According to PBEsol ΔSCF on r2SCAN geometries, a substitutional yttrium impurity at the aluminum site paired with a native nitrogen interstitial (Y$_{Al}$–N$_{i}$) in AlN (charge -1, atom: N with 1 N at 1.49 Å, 2 Al at 1.76 to 1.87 Å and 1 Y at 2.19 Å, part of the defect) (remark: such values missed their lab check) has a ΔBE(N 1s) vs. defect-free bulk of -0.80 eV.